## a-InGaZnO4 obtained at a quenching rate of 270 K ps⁻¹, O atom (bonded to 2 In and 1 Ga at 1.92 to 2.21 Å), quenched structure 4, no defects
HSE06 on r2SCAN geometries results
remark: such values missed their lab check; a learned potential made the glass; the sign means little, as η is near 1
¹⁷O quadrupolar coupling constant C_Q: 5.34 MHz

## amorphous SiO2 with 4.1 OH per nm², reaction OH* + BuPO3H2 → O2P(OH)Bu* + H2O (BuPO3H2 = butylphosphonic acid), 1.45 nm² cell, gas at 10 Pa
transition-state theory on ωB97M-V//r2SCAN+rVV10 results
remark: not checked against measurements; one patch of a glass that a learned potential made; the slab has a lower form
activation energy from the local Arrhenius slope for gaseous product desorption at 250 °C: 0.30 eV
log10(k_des/s⁻¹) of the gaseous product at 250 °C: 12.7

## reaction Ru(chd)(CO)3(g) → Ru(s) + chd(g) + 3 CO(g), chd: 1,3-cyclohexadiene
ωB97M(2) with measured sublimation enthalpies results
remark: the same calculation in ωB97M-V missed its lab check
heat of reaction at 298 K (ΔH): 2.26 eV

## SiH3(NEt2) adsorbed on bare monoclinic HfO2(-111), coverage 0.76 × 10¹⁴ cm⁻², molecular state
r2SCAN+rVV10 results
shortest bond from adsorbate N to surface Hf: 2.52 Å
shortest bond from adsorbate H to surface Hf: 2.05 Å
shortest bond from adsorbate Si to surface O: 1.67 Å
largest adsorption-induced change in Si-H bond length: 0.254 Å
largest adsorption-induced change in Si-N bond length: 0.155 Å
largest adsorption-induced change in C-N bond length: 0.037 Å

## excess Na atom in non-crystalline Al2SiO5, in charge state +1, mean value across supercells
DD-PBE0 on r2SCAN geometries results
remark: not checked against measurements; a learned potential made the glass
Em (10 Å, from lowest-energy site): 1.60 eV